We ran LAK on r²SCAN geometries on a Ga atom (bonded to 4 O; 4.00 Å from the defect) at an O vacancy holding one H (charge +1; as H on metal; the missing O was bonded to 3 In; nearest metals In at 2.0 Å, In at 2.2 Å, In at 2.3 Å, Ga at 3.2 Å and Zn at 3.6 Å) in low-density non-crystalline InGaZnO₄ (mass density 4.75 g/cm³) (remark: such values missed their lab check; a learned potential made the glass) and found that its ⁷¹Ga quadrupolar coupling constant C_Q is 11.3 MHz.